[r2SCAN+rVV10] Au1 Ca1 Te3 Y1 (P2₁/m): volume = 29.3 Å³ per atom